Simulation summary

crystal & space group & system & functional & result & experiment \\
\hline
Cu₄S₃Br & #31 & - & hybrid DFT (HSE06) & computed band gap 0.00 eV & - \\
Ti₂In & #194 & spin-unpolarized & DFT (r2SCAN) & density 6.34 g/cm³; cohesive energy 4.10 eV/atom; states at Fermi level 1.224 per eV per atom & - \\
Tl₃S₂ & #6 & - & G0W0@r2SCAN & least direct gap by G0W0 from r2SCAN 1.05 eV; excess of the least direct gap over the band gap by G0W0 from r2SCAN 0.40 eV & - \\
Hf₂N₂S & #164 & - & DFT (r2SCAN) & energy of formation -1.98 eV per atom & - \\
Na3InZrSiO4(PO4)2 & Cc & - & DFT (r2SCAN) & density 3.40 g/cm³; energy above competing phases 43 meV/atom; cohesive energy 5.49 eV/atom & - \\
Rb2Al2O(OH)6 & Aea2 & - & DFT (r2SCAN) & shear modulus 16 GPa; Young's modulus 42 GPa & - \\
L10 NiPt & - & - & DFT (r2SCAN) & volume 13.1 Å³ per atom & - \\
NaCu3Ru4O12 & Im-3 & - & derived from VASP (r2SCAN) and from the RPA on formation and cohesion (on r2SCAN's orbitals) & excess of the RPA's formation energy over the functional's 0.14 eV per atom & - \\
perovskite CdVO3 & Pnma & - & DFT (r2SCAN) & shear modulus 86 GPa; Young's modulus 227 GPa & - \\
Bi14O16(SO2)(SO4)4 & C2 & - & r2SCAN+rVV10 & energy of formation -1.45 eV per atom & - \\
Ba₂MnB₆O₁₂ & #148 & - & r2SCAN+U & density 3.94 g/cm³; energy above competing phases -2 meV/atom & - \\
wurtzite CuI & - & - & DFT (r2SCAN) & energy of formation -0.19 eV per atom & CuI (F-43m): formation enthalpy = -67.8 kJ/mol (298.15 K) \\
AgCdInPo₃ & #8 & - & r2SCAN+rVV10 & shear modulus 10 GPa; Young's modulus 27 GPa & - \\
Hg₃BeTe₄ & #121 & - & r2SCAN+rVV10 & net moment 0.00 μB per atom & - \\
MnNiRhIn & #216 & - & DFT (r2SCAN) & volume 14.6 Å³ per atom & - \\
AgZnInSe₃ & #8 & - & HSE06+D3 & computed least direct gap 1.02 eV; computed band gap with spin-orbit coupling 1.00 eV; density 5.76 g/cm³; energy above competing phases 17 meV/atom & - \\